First-principles data

Calculations on Ti2CrN3 in P-3m1 (on the lattice of Ti2MoN3) with DFT (PBEsol) yield an average nearest-neighbor distance ⟨dNN⟩ of 2.104 Å and a ⟨d⟩ from the Cr site to its 6 NNs of 2.083 Å.
With rev-vdW-DF2, we obtain for a 2D form of GeSb2Se4 (-0.75% biaxial strain in its plane) an average nearest-neighbor distance ⟨dNN⟩ of 2.777 Å, a separation of the outermost nuclei along the surface normal of 10.60 Å, a shortest Sb–X distance (X in the first shell) of 2.789 Å and a first-shell Sb bond distance (max.) of 2.993 Å.
Calculations on trigonal Ga3Sc2AlPN5 in P3, #143 (+4.5% biaxial strain in the (11-20) plane, other dimensions held) with DFT (PBEsol) yield an average nearest-neighbor distance ⟨dNN⟩ of 2.040 Å, a shortest P–X distance (X in the first shell) of 2.389 Å and a first-shell P bond distance (max.) of 2.795 Å.
Calculations on monoclinic bismuth antimonide in P2/m, #10 (+1.5% shear strain between [001] and [010]) with DFT (PBEsol) yield an average nearest-neighbor distance ⟨dNN⟩ of 2.971 Å, a shortest Sb–X distance (X in the first shell) of 2.919 Å and a first-shell Sb bond distance (max.) of 3.503 Å.
With DFT (PBE), we obtain for WNbVSi6 in P2 (-2.4% uniaxial strain along [001], other dimensions held) an average nearest-neighbor distance ⟨dNN⟩ of 2.509 Å, a shortest Nb–X distance (X in the first shell) of 2.574 Å and a first-shell Nb bond distance (max.) of 2.697 Å.
Calculations on a 2D form of germanium monophosphide (+1.5% biaxial strain in its plane) with DFT-LDA yield an average nearest-neighbor distance ⟨dNN⟩ of 2.335 Å, a separation of the outermost nuclei along the surface normal of 4.843 Å, a shortest Ge–X distance (X in the first shell) of 2.325 Å and a first-shell Ge bond distance (max.) of 2.452 Å.
Calculations on a 2D form of V2Se3Te (on the lattice of Mo2Se3Te) with DFT (PBE) yield an average nearest-neighbor distance ⟨dNN⟩ of 2.529 Å, a separation of the outermost nuclei along the surface normal of 3.455 Å and a ⟨d⟩ from the V site to its 6 NNs of 2.553 Å.
Calculations on a 2D form of SnCdS2 with r2SCAN meta-GGA yield an average nearest-neighbor distance ⟨dNN⟩ of 2.495 Å, a separation of the outermost nuclei along the surface normal of 3.121 Å, a cell parameter a of 3.872 Å, a lattice constant b of 11.08 Å and a ⟨d⟩ from the S site to its 3 NNs of 2.554 Å.
With DFT (PBE), we obtain for a sheet of HfSnS4 an average nearest-neighbor distance ⟨dNN⟩ of 2.565 Å, a separation of the outermost nuclei along the surface normal of 2.926 Å, a cell parameter a of 3.662 Å, a lattice constant b of 6.437 Å and a ⟨d⟩ from the Hf site to its 6 NNs of 2.573 Å.
With DFT (PBEsol), we obtain for HfCoNiSi2 in I-4m2 (+3.6% shear strain between [001] and [110]) an average nearest-neighbor distance ⟨dNN⟩ of 2.338 Å, a shortest Si–X distance (X in the first shell) of 2.221 Å and a first-shell Si bond distance (max.) of 2.297 Å.
Calculations on monoclinic GeSi5N8 in Pm, #6 (-2.25% biaxial strain in the (100) plane, other dimensions held) with DFT-LDA yield an average nearest-neighbor distance ⟨dNN⟩ of 1.710 Å, a shortest Ge–X distance (X in the first shell) of 1.761 Å and a first-shell Ge bond distance (max.) of 1.804 Å.
With DFT (PBEsol), we obtain for BaSrTi2O6 in P4mm (+3% biaxial strain in the (001) plane, other dimensions held) an average nearest-neighbor distance ⟨dNN⟩ of 2.108 Å, a shortest Sr–X distance (X in the first shell) of 2.732 Å and a first-shell Sr bond distance (max.) of 2.863 Å.
With r2SCAN meta-GGA, we obtain for alpha-pentatantalum trisilicide (+1.6% biaxial strain in the (001) plane, other dimensions held) an average nearest-neighbor distance ⟨dNN⟩ of 2.587 Å, a shortest Si–X distance (X in the first shell) of 2.432 Å and a first-shell Si bond distance (max.) of 2.968 Å.
With DFT (PBE), we obtain for tetragonal BaCaNb2O6 in P4/mmm, #123 (on the lattice of BaSrNb2O6) an average nearest-neighbor distance ⟨dNN⟩ of 2.211 Å and a ⟨d⟩ from the Ca site to its 12 NNs of 2.872 Å.
With DFT (PBEsol), we obtain for rhombohedral TiGeO4 in R-3m, #166 (on the lattice of TiTaO4) an average nearest-neighbor distance ⟨dNN⟩ of 2.054 Å and a ⟨d⟩ from the Ge site to its 8 NNs of 2.109 Å.
With DFT (PBE), we obtain for trigonal MnFePtPd9 in P3m1, #156 (on the lattice of MnFePtNi9) an average nearest-neighbor distance ⟨dNN⟩ of 2.514 Å and a ⟨d⟩ from the Pd site to its 12 NNs of 2.542 Å.